According to PET-OMAD-S (machine-learned potential), ordered AlAs₀.₅Sb₀.₅ [Cm] has a volume per atom of 25.9 A^3/atom.